Formula & Space group & Case & Theory & Remark & Result \\
\hline
LuAlSi & Cmcm, orthorhombic & - & r2SCAN+SOC & not checked against measurements & product of bulk resistivity and electron mean free path for current along a, with constant mean free path 12.6 ×10⁻¹⁶ Ω m²; ρ₀λ product along b (constant mean free path approximation) 30.4 ×10⁻¹⁶ Ω m²; (ρ₀λ)_c, constant mean free path 20.8 ×10⁻¹⁶ Ω m²; (ρ₀λ)_avg, average over transport directions, constant mean free path 18.7 ×10⁻¹⁶ Ω m² \\
Ta4Pd3Te16 & C2/m, monoclinic & r2SCAN-optimized geometry with lattice parameters b < c < a & LAK & without dispersion, so weakly bound layers or chains may lie too far apart & ρλ product (constant mean free path, from the direction-averaged conductivity) 50.3 ×10⁻¹⁶ Ω m² \\
Ta3B4 & Immm & - & r2SCAN & not checked against measurements & product of bulk resistivity and electron mean free path for current along a, with constant mean free path 8.86 ×10⁻¹⁶ Ω m²; ρ₀λ product along b (constant mean free path approximation) 11.0 ×10⁻¹⁶ Ω m²; (ρ₀λ)_c, constant mean free path 12.7 ×10⁻¹⁶ Ω m²; (ρ₀λ)_avg, average over transport directions, constant mean free path 10.6 ×10⁻¹⁶ Ω m² \\